Simulation summary

oxygen vacancy with incorporated nitrogen near the interface between amorphous HfO2 and the amorphous In2O3 beneath it, 1.3 Å from interface 1 on the amorphous In2O3 side by r2SCAN meta-GGA (remark: one site in one model; a nearby site is lower; a lower state of another sort isn't counted; a lower structure may be missing; includes a wider rearrangement of the stack; an unsure charge correction; not checked against measurements) -> nitrogen binding energy (positive when bound, relative to the free atom) for EF at the top of the valence band of amorphous In2O3 5.57 eV, energy required to remove the N atom to a free atom, with the Fermi level at midgap of amorphous In2O3 4.45 eV, energy required to remove the N atom to a free atom, with the Fermi level at the CBM of amorphous In2O3 3.33 eV
V_O with added N near the a-SiO2/a-InGaZnO4 interface (model 2), 1.3 Å from interface 2 on the amorphous InGaZnO4 side by r2SCAN meta-GGA (remark: one site in one model; not checked against measurements) -> binding energy Eb referenced to an isolated N atom, positive for a bound state, with the defect charge unchanged at 0 3.66 eV
oxygen vacancy with incorporated nitrogen near the interface between amorphous Al2O3 and the amorphous InGa3Zn2O8 beneath it, 5.2 Å from interface 1 on the amorphous Al2O3 side by r2SCAN meta-GGA (remark: one site in one model; not checked against measurements) -> binding energy Eb referenced to an isolated N atom, positive for a bound state, with the defect charge unchanged at +1 4.26 eV, binding energy Eb referenced to an isolated N atom, positive for a bound state, with the defect charge unchanged at 0 6.33 eV
an O vacancy with added N near the interface of amorphous Al2O3 on amorphous InGaZnO4, 0.6 Å into the amorphous Al2O3 from interface 1 by HSE06 hybrid DFT (remark: one site in one model; a lower structure may be missing; includes a wider rearrangement of the stack; not checked against measurements) -> binding energy Eb referenced to an isolated N atom, positive for a bound state, with the defect charge unchanged at +2 1.16 eV